Calculated properties

(111) surface of aluminum, initially bare, with 4.8 fluorine atoms added per square nanometer, recoil ejection of AlF from the surface, AlF with its shared ligands kicked outward normal to the surface, its Al bonded to 8 surface Al atoms and its F atoms making 1 bonds to surface Al, Al 4.36 Å under the uppermost atom, 0.83 nm², 0 K, one run at 5.486 eV recoil by r2SCAN molecular dynamics -> net rise of the AlF over the first 154.19 fs 3.53 Å, net rise of the AlF over the first 190.15 fs 4.03 Å, net rise of the AlF over the first 229.38 fs 4.51 Å, net rise of the AlF over the first 275.14 fs 5.00 Å
F-for-OH exchanged (3.6 nm⁻²) reconstructed amorphous Al2O3 with OH, recoil ejection of AlF from the surface, Al at z_top − 2.39 Å (z_top = highest atom), AlF kicked as one unit along the outward normal with its shared ligands, bonded to the surface via 4 Al-O and 1 F-Al, A = 1.11 nm², T = 0 K, 28.56 eV recoil, single trajectory by r2SCAN molecular dynamics (remark: a learned potential made the glass) -> net rise of the AlF over the first 4.98 fs 0.54 Å, net rise of the AlF over the first 10.23 fs 1.07 Å, net rise of the AlF over the first 14.8 fs 1.51 Å, net rise of the AlF over the first 20.57 fs 2.02 Å, net rise of the AlF over the first 27.42 fs 2.57 Å, net rise of the AlF over the first 34.05 fs 3.03 Å